* amorphous AlOF, ligand transfer F* + SiHCl(CH3)2 → Cl* + SiHF(CH3)2, which hands Cl to a top Al atom (originally bonded to 4 F and 2 O), 1.39 nm² cell: rev-vdW-DF2//r²SCAN+rVV10 (remark: r2SCAN+rVV10 missed its lab check on barriers; one site of one small amorphous model; the starting site has a lower form) Ea from the adsorbed state 1.16 eV, transition state energy with respect to the separated reactants 0.46 eV, activation energy of the reverse reaction, measured from the adsorbed products 1.50 eV, overall energy barrier, desorption included (largest energy rise from any state to any later state) 1.16 eV